Computed values

According to r²SCAN with a full core hole, an O atom (neighbours In at 2.06 Å (which has 5 O), In at 2.07 Å (6 O), In at 2.12 Å (5 O), Zn at 2.48 Å (5 O)) in amorphous In-Ga-Zn-O (In:Ga:Zn = 4:1:1) (melt-quench model no. 4, without defects, 1 eV smearing, energy calibration from the experimental ZnO peak position) (remark: not checked against measurements; a learned potential made the glass) has a peak absorption cross section at the oxygen K edge (1st peak out of 3) of 1.04 Mb, an O K-edge absorption cross section at the 2nd of 3 peaks of 0.77 Mb and an O K-edge absorption cross section at the 3rd of 3 peaks of 0.66 Mb.
At the r²SCAN with half a core hole level, an O atom (of a hydroxyl; neighbours Ga at 1.91 Å (which has 5 O), Zn at 2.08 Å (5 O); H at 0.971 Å; 0.97 Å from the defect) at interstitial H (charge +1; as a hydroxyl; nearest metals Ga at 2.4 Å, Zn at 2.5 Å, Ga at 2.5 Å, Ga at 2.8 Å and In at 2.9 Å) in amorphous In-Ga-Zn-O (In:Ga:Zn = 2:2:1) (1 eV smearing, energy calibration from the experimental ZnO peak position) (remark: not checked against measurements; a learned potential made the glass; includes a lasting rearrangement of the glass) shows a peak absorption cross section at the oxygen K edge (1st peak out of 4) of 1.14 Mb, an O K-edge absorption cross section at the 2nd of 4 peaks of 0.83 Mb, an O K-edge absorption cross section at the 3rd of 4 peaks of 0.90 Mb and an O K-edge XAS peak cross-section (peak 4 of 4) of 0.63 Mb.